Calculated properties

- K2Li4PSb (Pmm2): optPBE-vdW shear modulus (VRH average) 12.27 GPa, isotropic Young's modulus in the Voigt–Reuss–Hill (VRH) scheme 30.56 GPa, ν_H 0.246, v_L (polycrystal) 4.099 km/s, transverse acoustic velocity v_T in polycrystalline form 2.380 km/s
- AgCuZnSiSe4 (I-4, No. 82): PBEsol shear modulus (VRH average) 23.15 GPa, isotropic Young's modulus in the Voigt–Reuss–Hill (VRH) scheme 62.32 GPa, elastic modulus C11 86.71 GPa, elastic modulus C12 56.34 GPa, elastic modulus C13 58.20 GPa
- AgInCl4 (I-4): PBEsol shear modulus (VRH average) 2.14 GPa, isotropic Young's modulus in the Voigt–Reuss–Hill (VRH) scheme 5.46 GPa, elastic modulus C11 5.07 GPa, elastic modulus C12 2.39 GPa, elastic modulus C13 4.69 GPa
- BaAl2PbO6 (R-3, No. 148): MACE-MPA-0 (machine-learned potential) shear modulus (VRH average) 38.71 GPa, isotropic Young's modulus in the Voigt–Reuss–Hill (VRH) scheme 102.7 GPa, elastic modulus C11 219.6 GPa, elastic modulus C12 87.54 GPa, elastic modulus C13 39.36 GPa, elastic modulus C33 146.6 GPa